monoclinic HfO2 [P21/c], Ta on Hf's site next to Zr on Hf's site, charge 0, spin 1/2, about C1 symmetry, nucleus: Hf with 7 O at 2.04 to 2.26 Å, 3.29 Å from the atom with the most spin / PBEsol on HSE06 geometries (remark: hardly checked against measurements for such a metal; the isotropic part lacks core polarization) / ¹⁷⁷Hf Fermi contact hyperfine interaction: 6.25 MHz / axial part (A∥ − A_iso)/2 of the ¹⁷⁷Hf hyperfine tensor: 0.26 MHz